Calculated properties

compound  symmetry  case  method  remark  result  experiment
tetragonal Zr2N  P4_2/mnm  -  r2SCAN  -  DOS within ~0.4 eV of EF 0.456 states/eV per atom  -
trigonal CdHgZn2S4(11-20) slab  P3m1  10.0 Å film  PBE+D4  -  electron affinity (EA) 4.39 eV  -
cubic Ag4I3Br  Pm-3m  -  SevenNet-0 (machine-learned potential)  -  bulk modulus K 38 GPa  -
hexagonal Ga2SeS  P-6m2  Sb dopant on a Se site, 1 in 8  LDA  doubtful  cell spin magnetic moment 0.275 μB; largest local magnetic moment (spin contribution) 0.061 μB  -
tetragonal Cu2CdTiS4(100) slab  I-42m  13.6 Å film  PBE  doubtful: it includes the strain energy of another functional's geometry  surface energy 0.78 J m-2  -
Ta3AlC2 MAX phase  -  Cd dopant on an Al site, 25% Cd  r2SCAN  -  DOS within ~0.4 eV of EF 0.262 states/eV per atom  -
monoclinic AlBN2  Cm  -  PBE  -  unit cell dimension a 11.40 angstrom; b-axis length 2.676 angstrom; unit-cell edge length c 4.902 angstrom  -
chalcopyrite AgInSe2  I-42d  (110) surface, 6.6 Å film  LAK  -  calculated band gap 1.77 eV  bulk AgInSe2 (I-42d): band gap 1.18 eV
tetragonal VNbO4(100) slab  I-4m2  3.9 Å film  LDA+U  -  largest local magnetic moment (spin contribution) 1.708 μB  -
orthorhombic MgPb  Pmma  -  MACE-MPA-0 (machine-learned potential)  -  mean atomic volume 26.2 Å³ per atom  -
InP  -  (110) film, about 8 Å thick  r2SCAN  -  DOS within ~0.2 eV of EF 0.271 states/eV per atom  -
Ga4PAs3  Cm  -  PBE  -  unit cell dimension a 13.33 angstrom; b-axis length 4.023 angstrom; unit-cell edge length c 6.960 angstrom; volumetric mass density 4.831 g/cm3; average nearest-neighbor distance ⟨dNN⟩ 2.437 angstrom; conventional unit cell angle β 100.1 degrees  -
Ru2PtCoAl2  P4mm  (110) surface, 8.2 Å film  r2SCAN  doubtful  work function φ 4.83 eV  -
rhombohedral InAlO3  R32  -  GW (G₀W₀@PBE)  -  calculated band gap 4.26 eV  -
trigonal Ga3P2As(11-20) slab  P3m1  5.8 Å film  HSE06@PBE  -  electron affinity (EA) 4.73 eV  -
LaSc2BiO6  R3  neutral Sc vacancy (site 2 of 2), 30-atom cell, from the pure elements  revPBE  doubtful: it includes the strain energy of another functional's geometry  formation energy E_f 11.64 eV  -
Ti2CoNiSi2  Pmn21  -  PBEsol  doubtful: it includes the strain energy of another functional's geometry  formation energy from the elements -0.88 eV atom⁻¹  -
α-gallia(0001) slab  R-3c  9.0 Å film  HSE06@PBE  -  ionization potential 8.23 eV  -
monoclinic PtPdSi2(010) slab  P2_1/m  7.1 Å film  PBEsol  -  average nearest-neighbor distance ⟨dNN⟩ 2.379 angstrom; film thickness measured between the outermost atomic centers 5.273 angstrom; separation of the closest pair of atoms 2.339 angstrom  -
tetragonal V2FePd  P4/mmm  -  PET-OMat-S (machine-learned potential)  -  mean atomic volume 13.0 Å³ per atom  -
tetragonal TiCrN2  P4/mmm  neutral native N interstitial, 32-atom cell  PBE  -  maximum host-atom displacement 0.633 angstrom  -
orthorhombic Pt2GeSi  Pmc2_1  Cu dopant on a Pt site (next to 4 Ge, 4 Pt and 2 Si), 1 in 16  r2SCAN  -  DOS within ~0.4 eV of EF 0.252 states/eV per atom  -
Au3Ag  C2/m  (010) surface, 4.3 Å film  PBEsol  -  surface energy 1.28 J m-2  -
MgZn2S3  P3m1  neutral Zn vacancy (site 2 of 2), 24-atom cell  r²SCAN+D3(BJ)  -  largest local magnetic moment (spin contribution) 0.262 μB  -
hcp elemental sodium(0001) slab  -  15.5 Å film  PBEsol+D3(BJ)  -  DOS within ~0.2 eV of EF 0.477 states/eV per atom  -
rhombohedral Hg2Zn2Se2TeS(11-20) slab  R3m  10.7 Å film  HSE06  -  calculated band gap 1.59 eV  -
monoclinic TiMoWNiGe8  Pm  -  LAK  doubtful: it includes the strain energy of another functional's geometry  formation energy from the elements 0.05 eV atom⁻¹  -
trigonal CoAuAl3  P3m1  neutral vacant Al site (9-fold site), 30-atom cell  LDA  -  average outward relaxation of the first-neighbor shell around the defect -0.069 angstrom; maximum host-atom displacement 0.109 angstrom  -
C15 YIr2  Fd-3m  -  PBEsol  -  DOS within ~0.4 eV of EF 0.721 states/eV per atom  -
monoclinic Al4N3F3(100) slab  C2  8.2 Å film  PBE  -  ionization potential 4.94 eV  -
cubic MnAuSb  F-43m  Fe dopant on a Mn site, 1 in 8  PBEsol  not the ground state  substitutional energy 0.84 eV  -
WSeTe  P63mc  sheet, 3 layers  rVV10  doubtful  ionization potential 3.61 eV  -